{"compound": "rhodium silicide", "space_group": "Pnma, #62", "system": "Pt diffusing by the vacancy mechanism, substitutional on the Rh site, paired with a Rh vacancy, b < a < c setting", "method": "r2SCAN", "q_Bader(Pt) at the transition state [e]": -1.34, "transition-state platinum magnetic moment [Bohr magnetons]": 0, "defect relaxation volume in the saddle-point configuration [Å3]": 5.1, "minimum Pt-Si distance at the transition state [Å]": 2.22, "minimum Pt-Rh distance at the transition state [Å]": 2.63}